{"compound": "amorphous InGaZnO4 (cooled at 3 K/ps)", "system": "Ga atom (bonded to 4 O; 3.55 Å from the defect) at interstitial H (charge -1; as a hydroxyl; nearest metals Zn at 2.3 Å, Zn at 2.6 Å, Zn at 2.6 Å, In at 2.7 Å and Zn at 2.9 Å)", "method": "LAK on r²SCAN geometries", "remark": "such values missed their lab check; a learned potential made the glass; metals trap two of the electrons, and in HSE06 such forms are almost never as stable as charge +1; includes a lasting rearrangement of the glass", "⁷¹Ga QCC (C_Q) [MHz]": 17.8}
{"compound": "the gas-phase dissociative electron attachment e⁻ + Ir(PMe3) → Ir⁻ + PMe3", "method": "B2GP-PLYP-D3(BJ)//ωB97X-D3(BJ)", "remark": "not checked against measurements", "thermochemical onset at 0 K [eV]": 1.52}
{"compound": "Al dopant at the coincident-lattice interphase boundary between Ir(111) and body-centred cubic Ta(110)", "system": "Γ = 1/0.77 atoms/nm², 6:5 interface supercell, twisted by 19.5°, Ta lattice strained 0.8% and -1.3%", "method": "r²SCAN", "remark": "not checked against measurements; an idealized interface, with no sites tried inside the Ta; the conductor would break within itself first", "energy change on moving the solute from a substitutional site in bulk iridium to the tantalum fracture surface (negative if bound) [eV]": 1.48}
{"compound": "gas-phase oxidative addition of SiH₂Cl₂ to RhH(CO)₃ to form RhH(SiH₂Cl)Cl(CO)₃", "method": "r²SCAN-D4//ωB97X-D3(BJ)", "remark": "the same calculation in ωB97M-V missed its lab check on transition metals' reaction enthalpies", "molar reaction enthalpy Δ_rH at T = 298 K [kJ mol⁻¹]": 2.8}